First-principles data

## CH occupying one Se site in an unsupported 1T-phase ZrSe₂ monolayer
rev-vdW-DF2 results
remark: depends on the cell's size; not checked against measurements
formation energy when neutral (from graphite, H2 gas and solid Se): 2.64 eV

## substrate-free 1L 2H-WTe₂ with one Ni adatom
rev-vdW-DF2 results
remark: the same atoms are lower as another defect; not checked against measurements
formation energy when neutral (from fcc Ni): 1.90 eV